According to r2SCAN+rVV10, one Ne atom in amorphous SiN:H network in which H makes up 20% of the atoms (Si$_{44}$N$_{62}$H$_{26}$ cell) (most stable location in one simulation box, center-to-nearest-atom distance in undisturbed glass: 2.65 Å, shortest contact: Ne···H 2.65 Å) (remark: not checked against measurements; the glass is a bond-switching model) has a solution energy (relative to the free gas, negative if bound) of -0.16 eV and a change in zero-point energy on dissolution of 0.01 eV. According to r2SCAN, a single Cu impurity in porous organosilicate glass (SiCOH) with methyl groups numbering two-thirds of the Si atoms (for q = 0, averaged over cells with only the lowest-energy site of each counted) (remark: not checked against measurements; the glass is a bond-switching model) has a solution energy with bulk copper as the reference state of 3.48 eV and a solution energy relative to an isolated Cu atom of -0.42 eV. According to optB86b-vdW on r2SCAN geometries, interstitial Cu in V2AlC (space group P63/mmc) (remark: not checked against measurements) has an impurity formation energy of Cu with μ_Cu = E$_{bulk}$(Cu) of 2.01 eV. At the r2SCAN on r2SCAN+rVV10 geometries level, one NH3 molecule in ordinary-density a-SiO$_{2}$ constructed with a bond-switching algorithm (most stable location in one simulation box, center-to-nearest-atom distance in undisturbed glass: 2.28 Å, shortest contact: N···Si 2.03 Å) (remark: not checked against measurements; the glass is a bond-switching model) shows a solution energy (relative to the free gas, negative if bound) of -0.63 eV. At the r2SCAN level, Au replacing N in tetragonal Mo$_{2}$N (space group I4$_{1}$/amd) (rich limits from the elemental reference phases or the onset of spontaneous vacancy formation, neglecting secondary compound phases) (remark: not checked against measurements; the host's order may not be its lowest; the perfect host can distort, which makes this less sure) shows a dissolution energy of Au from bulk Au (Mo-rich) of 6.88 eV and a dissolution energy of Au from bulk Au (N-rich) of 6.92 eV. According to r2SCAN+rVV10 on r2SCAN geometries, amorphous BN (sp²-bonded) containing one interstitial K atom (in charge state +1, E$_{F}$ = (E$_{VBM}$ + E$_{CBM}$)/2, averaged over the most favourable site per cell) (remark: not checked against measurements; the glass is a bond-switching model; the guest binds to a flaw of the glass in some cells; the glass settled further in some cells) has a solution energy with bulk potassium as the reference state of -2.26 eV and a solution energy relative to an isolated K atom of -3.18 eV. At the r2SCAN+rVV10 on r2SCAN geometries level, a-SiOₓ with x = 1.75 and one extra Al atom (for q = 0, averaged over cells with only the lowest-energy site of each counted) (remark: not checked against measurements; the glass is a bond-switching model) shows a solution energy with bulk aluminum as the reference state of 1.95 eV and a solution energy relative to an isolated Al atom of -1.79 eV. According to RPBE on rescaled r2SCAN geometries, a Cl interstitial (Cl$_{\mathrm{i}}$) in IrAl (space group Pm-3m, no. 221) (Cl incorporated from HCl with loss of H$_{2}$, at its preferred site coordinated to 2 Al and 2 Ir) (remark: not checked against measurements; the real crystal is probably full of vacancies, unlike this ideal one; the small cell strains the interstitial, raising its energy) has a solution energy E$_{sol}$ excluding zero-point energy of 8.87 eV and a solution energy with zero-point vibrational energy (ZPVE) evaluated at the r2SCAN level of 8.90 eV. According to r2SCAN+rVV10 on rescaled r2SCAN geometries, F trapped at a vacancy of Si in TiSi2 (space group Cmcm) (the lowest of the inequivalent Si sites, F next to 3 Ti and 3 Si, including the vacancy's formation, F taken from HF with release of H2, removed Si referred to the pure element) (remark: not checked against measurements) has a solution energy E$_{sol}$ excluding zero-point energy of 1.49 eV and a solution energy with zero-point vibrational energy (ZPVE) evaluated at the r2SCAN level of 1.43 eV. According to RPBE on r2SCAN geometries, a Co interstitial (Co$_{\mathrm{i}}$) in ditantalum carbide (space group P-3m1, no. 164) (remark: not checked against measurements) has an impurity formation energy of Co with μ_Co = E$_{bulk}$(Co) of 3.85 eV. At the r2SCAN+rVV10 on rescaled r2SCAN geometries level, vacancy-trapped fluorine in platinum (space group Fm-3m, no. 225) (F neighboring 12 Pt, incl. vacancy formation, μ_F from HF with H$_{2}$ as product) (remark: not checked against measurements; run without spin, though r2SCAN would give the crystal moments) shows a solution energy E$_{sol}$ excluding zero-point energy of 3.07 eV and a solution energy with zero-point vibrational energy (ZPVE) evaluated at the r2SCAN level of 2.98 eV. According to PBEsol on r2SCAN geometries, Li substituting for Ta (Li$_{\mathrm{Ta}}$) in TiTaN$_{2}$ (space group I4$_{1}$/amd, no. 141) (ordered alloy) (remark: not checked against measurements) has a Li impurity formation energy, referenced to bulk Li and bulk Ta of -0.56 eV. At the PBEsol on r2SCAN geometries level, Ni substituting for Ta (Ni$_{\mathrm{Ta}}$) in tantalum(III) nitride (space group P-6m2, no. 187) (element-rich limits at μ$_{i}$ = μ$_{i}$(pure element) or where a vacancy formation energy reaches zero, other compounds neglected) (remark: not checked against measurements) shows a dissolution energy of Ni from bulk Ni (Ta-rich) of 3.43 eV and a dissolution energy of Ni from bulk Ni (N-rich) of 0.76 eV. At the optB86b-vdW on r2SCAN geometries level, Sn substituting for Si (Sn$_{\mathrm{Si}}$) in tungsten silicide (space group I4/mmm, no. 139) (element-rich limits at μ$_{i}$ = μ$_{i}$(pure element) or where a vacancy formation energy reaches zero, other compounds neglected) (remark: not checked against measurements; may not be converged with the cell's size) shows a dissolution energy of Sn from bulk Sn (W-rich) of 1.73 eV and a dissolution energy of Sn from bulk Sn (Si-rich) of 2.19 eV. According to DD-PBE0 on r2SCAN geometries, an added Na atom in a-Al$_{2}$SiO$_{5}$ (in charge state +1, E$_{F}$ = (E$_{VBM}$ + E$_{CBM}$)/2, averaged over the most favourable site per cell) (remark: not checked against measurements; a learned potential made the glass) has a solution energy relative to an isolated Na atom of -3.85 eV. According to PBEsol on r2SCAN geometries, an extra Ga atom in borosilicate glass with four B to 15 Si (charge +3, Fermi level at mid-gap, mean over cells' lowest sites) (remark: not checked against measurements; the glass is a bond-switching model) has a solution energy with bulk gallium as the reference state of 7.38 eV and a solution energy relative to an isolated Ga atom of 4.32 eV.